Simulation summary

cubic carborundum (SiC) (F-43m, No. 216), cleavage fracture on (100) planes / DFT-r2SCAN (remark: this method missed its lab check; may depend on the slab's thickness; leaves out plastic flow and lattice trapping) / Griffith fracture toughness K_Ic (min. over crack front orientations) 1.77 MPa m^0.5 / highest mode-I Griffith critical stress intensity KG among all crack-front directions 1.80 MPa m^0.5
tetragonal zirconium trialuminide (ZrAl3) (I4/mmm, No. 139), cleavage fracture on (001) planes, D023 structure / DFT-r2SCAN (remark: this method missed its lab check; r2SCAN probably overstates the clean faces' magnetism; leaves out plastic flow and lattice trapping) / ideal brittle (Griffith) fracture toughness under mode I loading 0.86 MPa m^0.5
cubic Pt3Ti (Pm-3m, No. 221), cleavage fracture on (100) planes, L12 structure / DFT-r2SCAN (remark: this method missed its lab check; leaves out plastic flow and lattice trapping) / Griffith fracture toughness K_Ic (min. over crack front orientations) 1.23 MPa m^0.5 / highest mode-I Griffith critical stress intensity KG among all crack-front directions 1.25 MPa m^0.5
Ti (P63/mmc), cleavage on the (11-20) plane / DFT-r2SCAN (remark: this method missed its lab check; a lower magnetic state may have been missed; in r2SCAN the structure is unstable, or nearly so, even before it's strained; r2SCAN probably overstates the clean faces' magnetism; leaves out plastic flow and lattice trapping) / Griffith fracture toughness K_Ic (min. over crack front orientations) 0.78 MPa m^0.5 / highest mode-I Griffith critical stress intensity KG among all crack-front directions 0.80 MPa m^0.5
cubic scandium(III) nitride (ScN) (Fm-3m, No. 225), cleavage fracture on (110) planes / DFT-r2SCAN (remark: this method missed its lab check; leaves out plastic flow and lattice trapping) / Griffith fracture toughness K_Ic (min. over crack front orientations) 1.31 MPa m^0.5 / highest mode-I Griffith critical stress intensity KG among all crack-front directions 1.34 MPa m^0.5